DFT results

According to r2SCAN with spin–orbit coupling, p-type conduction in Ca₃Ga₂N₄ in C2/c, #15 has a maximum PF/τ at 300 K with a Seebeck coefficient of at least 100 μV/K in magnitude of 4.5 ×10¹⁰ W/(m K² s). At the r2SCAN level, Ti₅Si₄ in Pnma, #62 (T/K = 600) shows an ω at 50% κph accumulation of 93 cm^-1 and an ω at 90% κph accumulation of 200 cm^-1.